Calculated properties

Calculations on the etch step (*N)2SiF2 + HCl(g) → (*N)SiClF2 + *NH (HCl breaking the Si-N back bond; once the site has reacted with 1 HF) on amorphous Si$_{3}$N$_{4}$ substrate covered with NH$_{2}$ at 4.3 per nm² and NH at 4.3 per nm² (site: Si, initial bonds: F 1.59 Å, F 1.61 Å, N 1.73 Å, N 1.75 Å, bond broken: 1.73 Å, cell area: 1.16 nm²) with r²SCAN+rVV10 (remark: not checked against measurements; one patch of a glass that a learned potential made; one site of one small amorphous model; the surface is metastable, as it has a lower form) yield an energy of adsorption before reaction (negative = favourable) of -0.39 eV.
Calculations on the gas-phase reaction Hf(CH3O)(MeCp)2(CH3) + SiH3OH → Hf(OSiH3)(CH3O)(MeCp)2 + CH4 (second reactant: a molecular model of a lone silanol, in its smallest model; surface modeled: silica) with ωB97M-V//ωB97X-D3(BJ) (remark: not checked against measurements) yield an enthalpy of activation at 298 K (singlet pathway, from separated reactants) of 24.6 kJ/mol.
Calculations on the gas-phase insertion pathway from PtCl2(CO)2 + SiCl2 to Pt(SiCl3)Cl(CO)2 with PBE0-D3(BJ)//ωB97X-D3(BJ) (remark: the same calculation in ωB97M-V missed its lab check on transition metals' reaction enthalpies) yield a ΔH$_{rxn}$ at 298 K of -271.5 kJ/mol.
Calculations on diffusion of the Si self-interstitial along the coincidence interface of tetragonal MoSi2(110) with bcc Ta(110) (matched at 3:7 surface cells, rotated by 24.7°, Ta strained by 1.4% and -3.1%) with GGA-PBEsol (remark: the same calculation in r2SCAN missed its lab check; an idealized interface) yield a ΔE$_{m}$ ([-111]) of 1.17 eV, a migration activation energy in-plane, at right angles to [-111] of 1.17 eV, a lowest activation energy for migration along the boundary minus that in the bulk of 0.76 eV and a migration barrier in the easiest direction minus the bulk's, plus the segregation energy of -3.03 eV.
Calculations on an In atom (bonded to 4 O; to 5 O without the defect; 2.64 Å from the defect) at an O vacancy holding one H (charge +1; as H on metal; the missing O was bonded to 3 In and 1 Zn; nearest metals Zn at 1.8 Å, In at 2.1 Å, In at 2.3 Å, In at 2.6 Å and In at 3.4 Å) in a-InZnO (In:Zn = 2:1) with LAK on r²SCAN geometries (remark: such values missed their lab check, which had only other elements; a learned potential made the glass) yield a nuclear quadrupole interaction constant C_Q(¹¹⁵In) of 357 MHz.
With LC-ωPBE-D3(BJ)/SMD//B3LYP-D4, we obtain for the aqueous cleavage of the Hf-O bond of Hf(OH)3-OAl(OH)2(H2O) (a cluster model of doped or mixed HfO2) by H2O2 (keeping its O-O bond) (3 further explicit waters, etchant at 1 mol/L, a path on which the metal first binds the new group) (remark: this method missed its lab check; includes the metal's uptake of water; the metal may hold too few waters; forms with a further bridge, which can be much lower, were left out) a Gibbs free energy at 25 °C of the 3rd intermediate (bond uncleaved, newly coordinated non-aqua ligand on the metal) minus that of the isolated reactants of -82.1 kJ/mol, a ΔG$_{TS4}$ relative to the sum of the isolated reactants (Hf-O scission, T = 25 °C) of -34.5 kJ/mol and a Gibbs free energy of the product complex relative to the separated reactants at 25 °C of -52.7 kJ/mol.
Calculations on an O atom (bonded to 1 In, 1 Ga and 1 Zn at 1.84 to 2.14 Å) in a-In–Ga–Zn–O with cation ratio In:Ga:Zn = 2:1:3 (melt-quench model no. 1, without defects) with r2SCAN meta-GGA (remark: such values missed their lab check; a learned potential made the glass) yield a ¹⁷O NMR quadrupolar coupling parameter C_Q of 4.73 MHz and an asymmetry η$_{Q}$ of the quadrupole coupling tensor of 0.80.
With scalar-relativistic r²SCAN, we obtain for a pair of neutral Li and W atoms in vacuum (lowest-lying electronic state obtained) an energy of the HOMO with the atoms 0.9 Å apart of -4.62 eV, an energy of the HOMO with the atoms 1 Å apart of -4.67 eV, an energy of the HOMO with the atoms 1.1 Å apart of -4.73 eV, an energy of the HOMO with the atoms 1.2 Å apart of -4.80 eV, an energy of the HOMO with the atoms 1.3 Å apart of -4.87 eV and an energy of the HOMO with the atoms 1.4 Å apart of -4.91 eV.
Calculations on Si–N scission by H2O (aq, H$_{3}$PO$_{4}$-assisted) at corner SiH-NH of cage Si$_{4}$(NH)$_{6}$ (Si3N4 cluster model, H at other corners) (plus 3 explicit H2O, etchant conc. 1 M, proceeding associatively) with r²SCAN-D4/SMD//B3LYP-D4 (remark: this method missed its lab check; the change with temperature is unreliable; rough, as its top isn't a saddle; ωB97M-V's Si-N barriers are far below those from measured etch rates) yield a lg(k/s⁻¹) per bond from Eyring theory at 80 °C and c(etchant) = 1 mol/L of 9.9 and a lg(k/s⁻¹) per bond from Eyring theory at 160 °C and c(etchant) = 1 mol/L of 8.8.
With HSE06 on r²SCAN geometries, we obtain for InGaZnO4 (R3m) with Zr on 11.1% of the In sites (1.4×10²¹ cm⁻³) (crystal with Ga and Zn in separate layers, periodic array of neutral dopants, at the undoped r2SCAN lattice, no spin-orbit coupling) (remark: not checked against measurements) an E$_{F}$ relative to the CB edge (undoped host, rigid bands, equal number of added electrons) of 1.329 eV and a rigid-band density of states at the Fermi level of the undoped host at the same electron concentration of 2e+21 per eV per cm³.
Calculations on AlCl3* dissociation to AlCl2* + Cl* on the IrAl(110) surface exposing both Al and Ir with rev-vdW-DF2 (remark: this method puts whole depositions too far uphill) yield a ΔE$_{rxn}$ (species adsorbed separately) of -0.02 eV.
Calculations on the reaction FeH(CO)$_{2}$(g) + e⁻ → Fe(CO)$_{2}$⁺(g) + H⁻(g) + e⁻ with ωB97M-V//ωB97X-D3(BJ) (remark: not checked against measurements; a ground state's spin is unsure) yield a thermochemical onset at 0 K of 8.00 eV.